DFT results

formula; case; method; remark; periodicity along the metal-oxygen chain axis [Å]; lattice constant along the halogen-bridged axis [Å]; separation of the two outermost atomic planes [Å]; metal-metal distance alternation across the halogen bridges, long minus short [Å]; in-plane 2D polarization [pC/m]; metal-ion effective charge averaged over its polar off-centering [e]
NbOI₂ monolayer (NbOI₂ structure type); at +4% biaxial strain, relaxed from a polar start; DFT (LDA); not checked against measurements; 3.987; 7.698; 4.43; 1.259; 173; 8.9